DFT results

NaSr2InI4Br2 in P1 was studied in DFT-PBEsol, where its static dielectric constant ε0 equals 9.0. Within DFT-PBEsol, trigonal Ca2OsO6 in P-3, no. 147 (fixed Sr2OsO6 cell) (remark: doubtful) is found to have a static dielectric constant ε0 of 37.9.